Calculated properties

Q: What does r2SCAN give for monoclinic Al2 Ga1 N4 Sc1 [Pm, #6] (Pm-ordered, unlike-pair fraction 62%)?
A: The energy relative to the Pm ordering with 46% unlike pairs is -16.47 meV atom⁻¹.

Q: What does r2SCAN give for ZnAl2SnN4 [Pm] (Pm order with 62% unlike pairs)?
A: The energy relative to the Pm ordering with 46% unlike pairs is 0.274 meV atom⁻¹.